Calculated properties

compound & space group & case & functional & result \\
\hline
Cu9IrAg2Ni3 & Cm & - & r²SCAN & electronic DOS in a window of about ±0.4 eV centered on the Fermi energy 0.578 states/eV per atom; spin polarization P close to the Fermi level -36.03 %; largest single-site spin moment (m_max) 0.676 Bohr magnetons \\
Al4Nb2Lu & I4/mmm & (001) in-plane biaxial strain of +2% & HSE06 & volume 18.7 Å³/atom \\